Simulation summary

(0 1 0) CoFe5 surface (Cmmm), 4.0 Å film | PBE | WF 4.8 eV
ZrYCl2, Y_Zr⁰ in a sheet, 36-atom cell | PBE (remark: doubtful) | WF 4.9 eV
(1 0 0) NbTaTe8 surface (P422), 19.4 Å film | r2SCAN | WF 4.9 eV
(1 1 0) IrO2 surface (Pa-3), 6.9 Å film | PBE | WF 5.1 eV
(1 0 0) Pt2LaGeSi surface (P4/nmm), 6.5 Å film | PBEsol | WF 4.0 eV
(0 0 1) NbTi4N5 surface (Immm), 22.8 Å film | PW91 | WF 2.8 eV
Ta2WMo2 (Fmmm), (010) surface, 9.1 Å film | r2SCAN | WF 4.8 eV
NiCoSi2, (110) surface slab, about 9 Å thick ({110} on the underlying tetragonal axes), with Au for the outermost Co | PBEsol | WF 4.9 eV
B11 TiAg (P4/nmm), (100) surface, 8.6 Å film | RPBE | WF 3.1 eV
(10-10) hcp Ag surface (P63/mmc), 12.3 Å film | PBE | WF 4.4 eV [measured: Ag (Fm-3m): work function = 4.64 eV]
Pd2Rh, (0001) surface slab, about 14 Å thick ({111} on the underlying cubic axes), with Pt for the outermost Pd | r²SCAN+rVV10 (remark: doubtful) | WF 5.4 eV
(0001) Ni2Co surface (P-3m1), 12.0 Å film | LDA | WF 5.3 eV
YB2, (11-20) surface slab, about 10 Å thick, with Hf for the outermost Y | r2SCAN | WF 4.3 eV
(11-20) MoNaO2 surface (R-3m), 7.1 Å film | r2SCAN | WF 2.4 eV
(0 0 1) TiN surface, 14.7 Å film | PBEsol | WF 2.9 eV [measured: TiN (Fm-3m): work function = 3.74 eV (approximate value)]
HfSnS2Se2 (P2/m), sheet, 2 layers | HSEsol (remark: doubtful: the run may have ended in a false, metastable or unconverged electronic or spin state) | WF 6.3 eV